DFT results

When As substituting for Se (AsSe) in NbS₇SeSn₃ (P3m1, #156) (1 out of 4) is calculated with r²SCAN, the density of states within about 0.4 eV of the Fermi level is 0.179 states/eV per atom.

When Ti substituting for Zr (TiZr) in SZr (P4/nmm, #129) (1 out of 16) is calculated with PBEsol, the density of states within about 0.4 eV of the Fermi level is 0.607 states/eV per atom.